rev-vdW-DF2 run on B2CTe (P3m1, No. 156), free-standing 2D crystal, 1 monolayer (remark: doubtful) finished: cleaving energy = 0.54 J/m^2
PBE run on NbTaTc2 (Fm-3m, No. 225), (110) surface, t_film = 6.8 Å finished: workfunction = 4.63 eV